We ran DFT-PBEsol on HfTa3Ni3Al5 in Cm and found that its net magnetic moment is 0.00 μB per atom.